A C atom (in C9H17HfN2O3; bonded to H, 2 C and Hf; C-C 1.42 to 1.52 Å, C-Hf 2.43 Å; one of 2 alike) of the adsorbed product of the step O-Hf(C5H5)(NMe2)2* + O3 → O-Hf(NMe2)2(C5H5O3)* (earlier: HfCp(NMe2)3 binds at O-H and loses NMe2 as HNMe2) on hydroxylated monoclinic HfO2(-111), with 2.3 terminal OH and 2.3 bridging OH per nm² (coverage 0.76 per nm²) was studied in r²SCAN+rVV10 (remark: the product may have lower forms), where its carbon–hydrogen bond length equals 1.08 angstrom and its height along the surface normal, measured from the adsorbate-free slab's topmost heavy atom equals 3.2 angstrom.